DFT results

At the PBEsol level, monoclinic AgCoF4 (space group P2/m, No. 10) shows a maximum local spin moment of 2.905 Bohr magnetons.
At the PBEsol+DMFT level, a Rh-for-Si substitution (RhSi) (site 1 of 2) in orthorhombic B3Si (space group Imma, No. 74) (1 in every 8 substituted) shows a largest paramagnetic-state d-shell local moment at long times of 0.202 Bohr magnetons and a maximum equal-time d-shell moment of 1.130 Bohr magnetons.
At the PBEsol level, a neutral Zn-site vacancy (VZn) (site 2 of 2) in tetragonal Ca4InZn3 (space group I4/mmm, No. 139) (32 atoms per supercell) shows a D(E) averaged from about 0.4 eV below to about 0.4 eV above EF of 0.687 states/eV per atom.
According to HSE06, a neutral Cu-on-Ni antisite defect (CuNi) in monoclinic AlCu2Ni (space group Cm, No. 8) (36 atoms per supercell) has a D(E) averaged from about 0.4 eV below to about 0.4 eV above EF of 0.277 states/eV per atom.
According to PET-OMat-S (machine-learned potential), hexagonal GaIn2Mg6 (space group P-62m, No. 189) has a G_VRH of 18.43 GPa, a polycrystalline Young's modulus (Hill) of 48.28 GPa, a C11 of 75.31 GPa, a C12 of 33.64 GPa, a C13 of 26.04 GPa and a C33 of 62.60 GPa.
According to AM05, a Ba-for-Y substitution (BaY) in orthorhombic O3ScY (space group Imma, No. 74) (dopant: Ba, 12.5%) has a total spin moment per cell of 0.926 Bohr magnetons and a maximum local spin moment of 0.377 Bohr magnetons.
At the PBEsol level, Sr substituting for La in LaNiO3 (space group R-3c) (1 in 8) shows a D(E) averaged from about 0.4 eV below to about 0.4 eV above EF of 0.482 states/eV per atom, a total spin moment per cell of 0.000 Bohr magnetons and a maximum local spin moment of 0.000 Bohr magnetons.
According to r2SCAN+rVV10, the (110) face of cubic AlCoTiV (space group F-43m, No. 216) (film thickness 6.3 Å) (remark: doubtful) has a surface formation energy of 2.6 J/m^2.
At the r2SCAN+rVV10 level, a Se-for-Si substitution (SeSi) in chalcopyrite CdP2Si (1 in every 8 substituted) shows a calculated largest spacing between adjacent energy levels near the Fermi level of 0.624 eV and a calculated energy gap between occupied and unoccupied states of 0.624 eV. As measured, undoped CdP2Si (chalcopyrite, I-42d) has a band gap of 2.2 eV (298 K).
At the HSE06 level, LuH2O2Cl (space group P21/m) shows a shortest interatomic distance of 0.965 angstrom.
At the MACE-MPA-0+D3(BJ) (machine-learned potential) level, the (010) face of monoclinic Cd4MgSe2Te3 (space group Cm, No. 8) (film thickness 6.7 Å) shows a surface formation energy of 0.4 J/m^2.
According to r²SCAN, a Mn-for-Ir substitution (MnIr) (site 1 of 3) in monoclinic Ir5MgSc6 (space group C2/m, No. 12) (1 in every 10 substituted) has a cell length a of 7.906 angstrom, a length of lattice vector b of 13.87 angstrom, a cell length c of 4.580 angstrom, a mean dopant–neighbour distance over the 14 closest atoms of 2.975 angstrom and a volume change per atom of -0.507 %.
According to LDA, a neutral Sn-site vacancy (VSn) in tetragonal As4BeCdSn2 (space group I-42m, No. 121) (32-atom cell, μi = μi(pure element)) (remark: doubtful: it includes the strain energy of another functional's geometry) has a ΔEf of 3.9 eV.
According to HSE06, Cd substituting for Tl in Li2Tl (space group Cmcm) (1 in 12) has an energy of substitution of 0.2 eV.
According to PET-MAD-S 1.6 (machine-learned potential), neutral interstitial C (C_i) in monoclinic CGe5Sn2 (space group Pm, No. 6) (32-atom cell, μi = μi(pure element)) has a ΔEf of 1.7 eV.
At the HSE06 level, orthorhombic Al3AuHfNiPtZr2 (space group Imm2, No. 44) shows a volume per atom of 17 Å3/atom.
At the HSE12s level, tetragonal Al2CoNi2Pt (space group P4mm, No. 99) shows a D(E) averaged from about 0.2 eV below to about 0.2 eV above EF of 0.284 states/eV per atom, a spin polarization ratio near the Fermi energy of -5.40 % and a maximum local spin moment of 1.992 Bohr magnetons.
According to r²SCAN, the (100) face of monoclinic AgMoZr6 (space group C2/m, No. 12) (film thickness 4.7 Å) has a D(E) averaged from about 0.2 eV below to about 0.2 eV above EF of 1.098 states/eV per atom.
At the WC level, the (11-20) face of rhombohedral Cd2S3TeZn2 (space group R3m, No. 160) (film thickness 10.1 Å) (remark: doubtful: it includes the strain energy of another functional's geometry) shows a surface formation energy of 0.3 J/m^2.
According to HSE06+D3(BJ), a Te-for-S substitution (TeS) (site 4 of 4) in trigonal GaIn3S2Se2 (space group P3m1, No. 156) (1 in every 12 substituted) has a calculated largest spacing between adjacent energy levels near the Fermi level of 1.395 eV and a calculated energy gap between occupied and unoccupied states of 1.395 eV.
At the r²SCAN level, an O-for-F substitution (OF) (3-fold site) in orthorhombic Cd2F5K (space group Immm, No. 71) (1 in every 20 substituted) shows a total spin moment per cell of 1 Bohr magnetons and a maximum local spin moment of 0.868 Bohr magnetons.
According to BEEF-vdW, the (001) face of tetragonal Ca4In2O (space group I4_1/amd, No. 141) (film thickness 13.7 Å) has a work function Φ of 3.4 eV.
At the r2SCAN+rVV10 level, Sn substituting for As in Sr3As2 (space group C2/m) (1 in 14) shows a total spin moment per cell of 1 Bohr magnetons and a maximum local spin moment of 0.337 Bohr magnetons.
At the r2SCAN+SOC level, the neutral C interstitial (C_i) in cubic Al2Hf6N (space group Fm-3m, No. 225) (36-atom cell, μi = μi(pure element)) (remark: doubtful: it includes the strain energy of another functional's geometry) shows a ΔEf of -0.9 eV.
At the LDA level, the (001) face of tetragonal Ga6Ir4Y (space group I-42m, No. 121) (film thickness 9.2 Å) shows a D(E) averaged from about 0.2 eV below to about 0.2 eV above EF of 0.531 states/eV per atom.
At the HSE12s level, a (010) film of CaIr2B2 (about 9 Å thick, with Gd for the outermost Ca) shows a work function Φ of 4.7 eV.
According to HSE06, a (110) film of VNi5 (about 9 Å thick ({311} on the underlying cubic axes)) has a D(E) averaged from about 0.2 eV below to about 0.2 eV above EF of 0.497 states/eV per atom.
According to r²SCAN, tetragonal CaPd12Sn3 (space group P4/mmm, No. 123) has a D(E) averaged from about 0.4 eV below to about 0.4 eV above EF of 0.495 states/eV per atom.
According to r²SCAN, monoclinic AuCuK4P2 (space group C2/m, No. 12) has a volume per atom of 27 Å3/atom.
According to r2SCAN+rVV10, neutral interstitial N (N_i) in monoclinic HfMg3N6Ti2 (space group C2/m, No. 12) (48 atoms per supercell) has a total spin moment per cell of 1 Bohr magnetons and a maximum local spin moment of 0.250 Bohr magnetons.
According to SCAN+rVV10, the (111) face of cubic AlY3 (space group Pm-3m, No. 221) (film thickness 10.9 Å) (remark: doubtful: it includes the strain energy of another functional's geometry) has a surface formation energy of 1.2 J/m^2.
According to PBEsol, TiSiO4 (space group P63mc) (remark: doubtful: the cell and its end members may not have kept one structure) has an E_mix (ref. SiO2 and TiO2, both P63/mmc) of -2.789 meV atom⁻¹.